DFT results

DFT (r2SCAN) predicts that Sc3VFe5 (C2/c) has a density of 5.68 g/cm³, a formation energy with respect to competing phases of -10 meV atom⁻¹, an E_coh of 4.60 eV atom⁻¹ and a DOS(E_F) of 0.48 per eV per atom. revTPSS predicts that ScNiCuGa (F-43m) has a density of 7.17 g/cm³ and a DOS(E_F) of 0.56 per eV per atom. DFT (PBEsol) predicts that Co3Rh4Be3 (P4/mmm) has a density of 9.43 g/cm³, a formation energy with respect to competing phases of 49 meV atom⁻¹ and a DOS(E_F) of 0.79 per eV per atom. DFT (r2SCAN) predicts that Pd3C2 (Immm) has a density of 9.15 g/cm³, a formation energy with respect to competing phases of 882 meV atom⁻¹, an E_coh of 4.62 eV atom⁻¹ and a DOS(E_F) of 0.38 per eV per atom. DFT (r2SCAN) predicts that Gd3O4 (Pnma) has a density of 9.02 g/cm³, a formation energy with respect to competing phases of 66 meV atom⁻¹ and an E_coh of 6.83 eV atom⁻¹. As measured, HgTe (F-43m) has a cohesive energy of 1.53 eV per atom (heats of formation). As measured, HgTe (coloradoite, F-43m) has a density of 8.04 g/cm³. r2SCAN+rVV10 gives wurtzite HgTe (P63mc) a density of 7.84 g/cm³, an E_coh of 1.78 eV atom⁻¹ and a DOS(E_F) of 0.004 per eV per atom. hybrid DFT (HSE06) predicts that Cs3CoFe3O8 (P1) has a density of 4.26 g/cm³. DFT (r2SCAN) predicts that Ti4MoNi3 (Im-3m) has a density of 6.91 g/cm³, a formation energy with respect to competing phases of 31 meV atom⁻¹, an E_coh of 5.10 eV atom⁻¹ and a DOS(E_F) of 0.96 per eV per atom. DFT (r2SCAN) predicts that Ti3C (P6_3/mcm) has a density of 4.41 g/cm³, a formation energy with respect to competing phases of 161 meV atom⁻¹, an E_coh of 5.82 eV atom⁻¹ and a DOS(E_F) of 0.87 per eV per atom. DFT (r2SCAN) predicts that WIr (Pnma) has a density of 20.93 g/cm³, a formation energy with respect to competing phases of 84 meV atom⁻¹, an E_coh of 7.76 eV atom⁻¹ and a DOS(E_F) of 0.55 per eV per atom. r2SCAN+rVV10 gives Cs2TlMnCl6 (P4/mmm) a density of 4.17 g/cm³, a formation energy with respect to competing phases of 22 meV atom⁻¹, an E_coh of 3.33 eV atom⁻¹ and a DOS(E_F) of 0.09 per eV per atom. In experiments on SbAsS3 (P21/c), the density is 3.92 g/cm³ (getchellite). r2SCAN+rVV10 predicts that SbAsS3 (P2_1/c) has a density of 3.88 g/cm³, a formation energy with respect to competing phases of 24 meV atom⁻¹ and an E_coh of 3.24 eV atom⁻¹. r2SCAN+rVV10 predicts that Tl2Sb4S (R-3m) has a density of 6.74 g/cm³, an E_coh of 2.85 eV atom⁻¹ and a DOS(E_F) of 0.125 per eV per atom. r2SCAN+rVV10 predicts that NbSeF2 (P4/nmm) has a density of 4.42 g/cm³, a formation energy with respect to competing phases of 109 meV atom⁻¹ and an E_coh of 5.14 eV atom⁻¹. DFT (r2SCAN) gives BaPdAl2O5 (C2) a density of 4.71 g/cm³, a formation energy with respect to competing phases of 97 meV atom⁻¹ and an E_coh of 5.68 eV atom⁻¹. DFT (r2SCAN) gives Nb4Tc2O15 (C2/c) (treated as non-magnetic) a density of 5.44 g/cm³, an E_coh of 6.24 eV atom⁻¹ and a DOS(E_F) of 0.348 per eV per atom. DFT (r2SCAN) predicts that SrPrEuNbO6 (P-1) has a density of 6.40 g/cm³ and a formation energy with respect to competing phases of 25 meV atom⁻¹. r2SCAN+rVV10 predicts that PtInS4 (P3) has a density of 5.37 g/cm³ and a formation energy with respect to competing phases of 43 meV atom⁻¹. In experiments on Ca2SiO4 (larnite (β), P21/c), the density is 3.29 g/cm³. DFT (r2SCAN) gives Ca2SiO4 (P4/mmm) a density of 3.86 g/cm³, a formation energy with respect to competing phases of 185 meV atom⁻¹ and an E_coh of 6.03 eV atom⁻¹. r2SCAN+rVV10 gives CuMgMnPtSe4 (R3m) a density of 6.89 g/cm³, a formation energy with respect to competing phases of 72 meV atom⁻¹, an E_coh of 3.99 eV atom⁻¹ and a DOS(E_F) of 0.26 per eV per atom. DFT (r2SCAN) gives K2Sr3Si8 (P1) (no spin) a density of 2.43 g/cm³ and an E_coh of 3.66 eV atom⁻¹. r2SCAN+rVV10 gives Cd4TeSe3 (P-4m2) a density of 5.66 g/cm³, a formation energy with respect to competing phases of 10 meV atom⁻¹ and an E_coh of 2.66 eV atom⁻¹. r2SCAN+rVV10 predicts that TeS2 (P-3m1) has a density of 4.32 g/cm³ and an E_coh of 2.80 eV atom⁻¹. DFT (r2SCAN) predicts that Cu2HfO3 (C2/m) has a density of 7.44 g/cm³, a formation energy with respect to competing phases of 161 meV atom⁻¹ and an E_coh of 5.78 eV atom⁻¹.